DFT results

GGA-PBEsol run on fcc Co(111) slab, 18.0 Å slab finished: total magnetic moment per atom = 1.61 μB/atom
HSE run on orthorhombic PNO (#24) finished: computed largest Eg near the Fermi energy = 6.805 eV, computed gap between the highest occupied and lowest unoccupied levels = 6.805 eV
GGA-PBEsol run on cubic AgNi4Sn (#216) finished: N(E) within ~0.4 eV of EF = 1.092 states/eV per atom
DD-r²SCANH run on SrBi2O4 (C2/m), S substituting for O (site 2 of 4), 1 in 16 finished: computed largest Eg near the Fermi energy = 4.300 eV, computed gap between the highest occupied and lowest unoccupied levels = 4.300 eV
r²SCAN+D4 run on orthorhombic Ca3Zn2Cd2 (#71) (remark: doubtful: it includes the strain energy of another functional's geometry) finished: Ca3Zn4–Ca3Cd4 mixing energy (Immm endmembers as reference) = -1.371 meV/atom
PBE0 run on Nb2Co2GaSb (I-42d), V substituting for Nb, 1 in 8 finished: computed largest Eg near the Fermi energy = 1.867 eV, computed gap between the highest occupied and lowest unoccupied levels = 1.867 eV
HSE run on monoclinic CaCr2Se4 (#10), Mn replacing Cr (site 2 of 2), 1/8 substitution finished: computed largest Eg near the Fermi energy = 0.718 eV, computed gap between the highest occupied and lowest unoccupied levels = 0.000 eV, total magnetization of the cell = 25 μ_B, largest atomic spin magnetic moment = 4.192 μ_B
vdW-DF2 run on monoclinic Rb2Na3Br5 (#12), neutral missing Rb atom, 30 atoms per supercell finished: computed largest Eg near the Fermi energy = 3.753 eV, computed gap between the highest occupied and lowest unoccupied levels = 0.000 eV
TM run on tetragonal Mg4IrZn (#140), Pt replacing Ir, 1/8 substitution finished: N(E) within ~0.4 eV of EF = 0.405 states/eV per atom
HSE run on rhombohedral MgHg2ZnS4 (#160) finished: formation energy = -0.74 eV atom⁻¹
GGA-PBEsol run on RbNbAsO5Cl (P4/nmm), (100) surface, 13.4 Å film finished: ionization potential (IP) = 7.50 eV
r²SCAN+D4 run on Cs4HClBr2 (P2/m), S substituting for Cl, 1 in 4 finished: total magnetization of the cell = 0.999 μ_B, largest atomic spin magnetic moment = 0.871 μ_B
LDA run on In2Sb4S8ClF (Cm) (remark: doubtful: it includes the strain energy of another functional's geometry) finished: InSb2S4F–InSb2S4Cl mixing energy (C2/m endmembers as reference) = 3.629 meV/atom
r²SCAN+D3(BJ) run on Sb6S2Te7 (P-1), neutral S interstitial, 30-atom cell, from the pure elements (remark: doubtful: it includes the strain energy of another functional's geometry) finished: formation energy = 0.34 eV
HSE run on tetragonal RbNaS(100) slab (#129), 4.7 Å slab finished: electron affinity χ = 0.92 eV
vdW-DF-C09 run on tetragonal Sn2HgS3 (#139), neutral S antisite on the Sn site, pure-element reservoirs, 30-atom supercell (remark: doubtful: it includes the strain energy of another functional's geometry) finished: formation energy = 1.75 eV
HSE run on Zr4GaAl (P4/mcc) finished: N(E) within ~0.4 eV of EF = 0.842 states/eV per atom
HISS run on Sc2HfNiCu2Al3 (Amm2), (010) surface, 17.9 Å film (remark: doubtful: it includes the strain energy of another functional's geometry) finished: specific surface energy = 1.85 J m⁻²
GGA-PBEsol run on tetragonal Sc2Pt9Zn (#123), neutral missing Pt atom (site 2 of 4), 24 atoms per supercell finished: N(E) within ~0.4 eV of EF = 0.647 states/eV per atom
B1WC run on ScAs3S6 (P21/m), Sb substituting for As (site 3 of 3), 1 in 12 finished: computed largest Eg near the Fermi energy = 1.308 eV, computed gap between the highest occupied and lowest unoccupied levels = 1.308 eV
HSE run on monoclinic Cd5Hg3Se4Te4 (#6), As replacing Te (site 1 of 4), 1/8 substitution (remark: doubtful: it includes the strain energy of another functional's geometry) finished: energy of substitution = 1.91 eV
GGA-PBEsol run on cubic ScCoPdAl(110) slab (#216), 8.7 Å slab finished: specific surface energy = 1.59 J m⁻²
GGA-PBEsol run on Zr2NiGeSi (C2/m) finished: N(E) within ~0.4 eV of EF = 0.544 states/eV per atom, VRH shear modulus G = 78.36 GPa, E_VRH = 202.2 GPa, νH = 0.290, longitudinal sound velocity vl (polycrystalline) = 6.126 km/s, transverse sound velocity vt of the polycrystalline aggregate = 3.329 km/s
SevenNet-0 (machine-learned potential) run on orthorhombic Ba2GaAsP (#59) finished: formation energy = -0.95 eV atom⁻¹
HSE run on tetragonal BeCN2 (#122), Zn replacing Be, 1/12 substitution (remark: doubtful: it includes the strain energy of another functional's geometry) finished: energy of substitution = 1.58 eV
PET-OMat-S (machine-learned potential) run on InSnBi (F-43m), Mg substituting for In, 1 in 8 finished: energy of substitution = -0.03 eV
vdW-DF3-opt2 run on Sr4MgZn3 (Pmm2), Hf substituting for Sr (next to 2 Mg and 5 Zn), 1 in 16 (remark: doubtful: it includes the strain energy of another functional's geometry) finished: energy of substitution = 1.48 eV
r²SCAN+SOC run on monoclinic Cu2In2S3Te (#5), Pb replacing Cu, 1/8 substitution finished: computed largest Eg near the Fermi energy = 0.426 eV, computed gap between the highest occupied and lowest unoccupied levels = 0.000 eV
r²SCAN+D3(BJ) run on tetragonal RbLiWO4(100) slab (#82), 5.8 Å slab finished: ionization potential (IP) = 6.97 eV
TM run on tetragonal MgSc5Ir4 (#123) finished: N(E) within ~0.2 eV of EF = 0.330 states/eV per atom
GGA-PBEsol run on tetragonal TiIr8(110) slab (#139), 17.2 Å slab finished: computed band gap = 0.00 eV
rVV10 run on rhombohedral La2SeF2Cl2 (#166), 2D form, 1L finished: formation energy = -3.13 eV atom⁻¹